DFT results

Calculations on the etch step (*Si)(*SiH)2SiF + HF(g) + HF(g) → (*Si)(*SiH)SiF2 + *SiH2 + HF(g) (HF breaking the Si-Si chain bond, with a second HF as the proton's relay) on hydrogen-terminated silicon (110) with one Si-H bond per top-layer atom (periodic slab with a lateral area of 1.25 nm²) with RPBE//r²SCAN+rVV10 (remark: not checked against measurements) yield a co-adsorption energy of the two reactant molecules (negative if bound) of -0.30 eV, a relative energy of the separated products (separated reactants = 0) of 0.26 eV, a relative energy of the adsorbed product state (separated reactants = 0) of 0.14 eV and a desorption energy E_des of the volatile product of 0.11 eV.

Calculations on the reaction O-SiH2(NEt2)* + H2O + H2O → O-SiH2(OH)* + HNEt2 + H2O (co-reactant's ligand exchange; following O-H* + SiH2(NEt2)2 → O-SiH2(NEt2)* + HNEt2; the grafted Si is bonded to one O of the surface) on α-cristobalite SiO2(101) with 4.9 single silanols per nm² (1.63 nm² cell) with ωB97M-V//r²SCAN+rVV10 with a CCSD(T) cluster correction (remark: not checked against measurements) yield a co-adsorption energy of both molecules before reaction, negative if bound of -1.02 eV, a reaction energy after desorption of the gaseous product, relative to the separated reactants of -0.39 eV, an energy change from separated reactants to products still adsorbed on the surface of -1.11 eV and an overall ΔE for desorbing the two volatile by-products of 0.72 eV.